First-principles data

Q: What does r2SCAN0 give for Sc2InAlN4 in Cmmm?
A: The theoretical smallest direct gap is 3.091 eV.

Task: estimate the optB88-vdW result for Mg2SSe in R-3m (+1% (0001) biaxial strain).
Answer: theoretical smallest direct gap 2.723 eV

Q: What does LMBJ give for Hg2ZnSe2Te in I-4m2?
A: The theoretical smallest direct gap is 0.492 eV.

Task: estimate the HSE result for Sr2MgSe3 in Immm (on the lattice of Ca2MgSe3).
Answer: theoretical smallest direct gap 3.395 eV and median energy of the optical transitions 7.195 eV